DFT results

## lanthanum nickel germanide LaNiGe2 (space group Pnma, No. 62)
r2SCAN results
electronic DOS in a window of about ±0.4 eV centered on the Fermi energy: 0.396 states/eV per atom

## Hf-Rh-Zn compound HfRh2Zn (space group P4/mmm, No. 123), neutral Hf vacancy (V_Hf), 32-atom supercell
BEEF-vdW results
electronic DOS in a window of about ±0.4 eV centered on the Fermi energy: 0.315 states/eV per atom

## cobalt platinum palladium silicide Co2PtPdSi2 (space group P4mm, No. 99), neutral Si vacancy (V_Si) (next to 4 Co, 1 Pd and 4 Pt), 24-atom supercell
PBEsol results
electronic DOS in a window of about ±0.4 eV centered on the Fermi energy: 0.876 states/eV per atom
spin polarisation in the vicinity of the Fermi level: -30.10 %
net magnetic moment of the simulation cell (spin only): 5.138 Bohr magnetons
maximum local spin moment: 1.201 Bohr magnetons

## L10 PtMn, W at the Pt position (W_Pt), 1 out of 16
PBEsol results
remark: doubtful: the run may have ended in a false, metastable or unconverged electronic or spin state
electronic DOS in a window of about ±0.4 eV centered on the Fermi energy: 0.710 states/eV per atom
maximum local spin moment: 3.408 Bohr magnetons